Simulation summary

Task: estimate the r2SCAN, from the Fermi surface result for Sc₂PdGe (No. 11).
Answer: ⟨ħω_p⟩ 1.77 eV

Q: What does r2SCAN, from the Fermi surface give for BaAuP (No. 194)?
A: The ⟨ħω_p⟩ is 1.05 eV.

Q: What does r2SCAN+rVV10, from the Fermi surface give for Cs₂HgAsI₆ (No. 225)?
A: The ⟨ħω_p⟩ is 2.73 eV.

Q: What does r2SCAN, from the Fermi surface give for ZrPd₇ (No. 123)?
A: The ⟨ħω_p⟩ is 3.98 eV.

Q: What does r2SCAN+rVV10, from the Fermi surface give for Sc₃Te₂S₂ (No. 12)?
A: The ⟨ħω_p⟩ is 2.85 eV.

Q: What does r2SCAN, from the Fermi surface give for Ti₃ON₃ (No. 217)?
A: The ⟨ħω_p⟩ is 2.07 eV.

Q: What does r2SCAN, from the Fermi surface give for HoPtAl (No. 62)?
A: The ⟨ħω_p⟩ is 3.64 eV.

Task: estimate the r2SCAN, from the Fermi surface result for WC-type MoN.
Answer: ⟨ħω_p⟩ 7.82 eV

Q: What does r2SCAN, from the Fermi surface give for W₂NiB₂ (No. 71)?
A: The ⟨ħω_p⟩ is 3.47 eV.

Task: estimate the r2SCAN, from the Fermi surface result for Sc3SnN (Pm-3m).
Answer: ⟨ħω_p⟩ 3.71 eV

Q: What does r2SCAN, from the Fermi surface give for Zr4InC3 (P63/mmc)?
A: The ⟨ħω_p⟩ is 3.06 eV.

Task: estimate the r2SCAN, from the Fermi surface result for ZrVSi (No. 129).
Answer: ⟨ħω_p⟩ 3.35 eV

Q: What does r2SCAN, from the Fermi surface give for Ni₂B (No. 140)?
A: The ⟨ħω_p⟩ is 5.08 eV.

Q: What does r2SCAN, from the Fermi surface give for SrAu3Al3 (Pmmn)?
A: The ⟨ħω_p⟩ is 4.72 eV.

Q: What does a sum over the Fermi surface (r2SCAN on LDA's structure, without spin-orbit coupling) give for Pt₂Te₃ (No. 166)?
A: The ⟨ħω_p⟩ is 3.92 eV, the lowest plasma frequency ω_p along any direction is 2.59 eV, the plasma frequency maximized over polarization directions is 4.44 eV, the plasma frequency along the a axis is 4.44 eV, the plasma frequency ω_p along b is 4.44 eV and the ω_p,c is 2.59 eV.

Task: estimate the r2SCAN, from the Fermi surface result for Ca₂Ni₁₂As₇ (No. 174).
Answer: ⟨ħω_p⟩ 2.54 eV

Q: What does r2SCAN, from the Fermi surface give for K₂Ni₁₂As₇ (No. 174)?
A: The ⟨ħω_p⟩ is 2.49 eV.

Task: estimate the r2SCAN, from the Fermi surface result for Zr₃Te (No. 82).
Answer: ⟨ħω_p⟩ 1.36 eV

Q: What does r2SCAN, from the Fermi surface give for Co₄SnSb₁₂ (No. 204)?
A: The ⟨ħω_p⟩ is 2.88 eV.

Q: What does r2SCAN+rVV10, from the Fermi surface give for BaBi2 (P21/m)?
A: The ⟨ħω_p⟩ is 1.43 eV.

Task: estimate the r2SCAN, from the Fermi surface result for Pt5Ge (C2/m).
Answer: ⟨ħω_p⟩ 4.66 eV

Q: What does r2SCAN, from the Fermi surface give for SrPtIn₂ (No. 63)?
A: The ⟨ħω_p⟩ is 4.23 eV.

Q: What does r2SCAN, from the Fermi surface give for Hf₃Te₂ (No. 139)?
A: The ⟨ħω_p⟩ is 3.07 eV.

Q: What does r2SCAN, from the Fermi surface give for LiSn₄Se₅ (No. 87)?
A: The ⟨ħω_p⟩ is 3.29 eV.

Task: estimate the r2SCAN, from the Fermi surface result for WSi (No. 129).
Answer: ⟨ħω_p⟩ 3.43 eV

Task: estimate the r2SCAN+rVV10, from the Fermi surface result for K3Hg4F12 (Im-3).
Answer: ⟨ħω_p⟩ 1.89 eV

Q: What does r2SCAN+rVV10, from the Fermi surface give for B1 SnC?
A: The ⟨ħω_p⟩ is 6.53 eV.

Task: estimate the r2SCAN, from the Fermi surface result for Na2In3Ge (Cm).
Answer: ⟨ħω_p⟩ 3.72 eV

Task: estimate the r2SCAN, from the Fermi surface result for BaTaS₃ (No. 194).
Answer: ⟨ħω_p⟩ 2.48 eV

Task: estimate the r2SCAN+rVV10, from the Fermi surface result for HfCd (No. 129).
Answer: ⟨ħω_p⟩ 4.63 eV

Task: estimate the r2SCAN, from the Fermi surface result for SrMgGa₄ (No. 191).
Answer: ⟨ħω_p⟩ 6.56 eV

Q: What does r2SCAN, from the Fermi surface give for Zr2AlSi2 (Immm)?
A: The ⟨ħω_p⟩ is 4.22 eV.